DFT results

We ran r2SCAN meta-GGA on the magnesium interstitial in scandium carbodiimide (Sc<sub>2</sub>(CN<sub>2</sub>)<sub>3</sub>) in R-3c and found that its change of the cell's net moment with one Mg atom added is 2 μB.
When interstitial Mg in Sc4In2O9 in P-3c1 is calculated with r2SCAN meta-GGA, the change of the cell's net moment with one Mg atom added is 0.00 μB.
We ran r2SCAN meta-GGA on the magnesium interstitial in Fe<sub>15</sub>Ir in Pm-3m and found that its change of the cell's net moment with one Mg atom added is 0.20 μB.
When interstitial Mg in Mg2Pt6B in P4/mmm is calculated with r2SCAN meta-GGA, the change of the cell's net moment with one Mg atom added is 0.00 μB.